Calculated properties

PBEsol run on W5MoN6 in P3m1, +2% (0001) biaxial strain finished: calculated band gap = 0.0 eV
TM run on HfFe2 in Fd-3m, parallel (FM) spin order finished: calculated band gap = 0.0 eV
HSE06 run on NbFePd4 in Cmmm finished: calculated band gap = 0.0 eV
r2SCAN run on Fr2CuCl5 in P4/mmm, +1.5% (001) biaxial strain finished: calculated band gap = 0.0 eV
HSE06 run on neptunium tetrachloride (NpCl4) in I41/amd (remark: doubtful) finished: calculated band gap = 2.4 eV
PBEsol+SOC run on CaLiBi in P63/mmc finished: calculated band gap = 0.0 eV
HSE06 run on ordered KZr0.5Ti0.5O3 in Cm, [100] axis strained uniaxially by +1.6% finished: calculated band gap = 3.8 eV
PBEsol run on Ca3Y in Cmmm, at p = 4 GPa finished: calculated band gap = 0.0 eV
r2SCAN run on NbMo8 in I4/mmm finished: calculated band gap = 0.0 eV
GW (G0W0 from r2SCAN) run on zincblende Si0.5Sn0.5, +1.5% (111) biaxial strain, out-of-plane dimension fixed finished: calculated band gap = 0.8 eV
HSE06 run on LiNCO in R3m finished: calculated band gap = 6.3 eV
RS-DDH run on B3 beryllium sulfide, +2% (001) biaxial strain finished: calculated band gap = 4.1 eV [experimental value: unstrained BeS (F-43m): band gap 5.5 eV]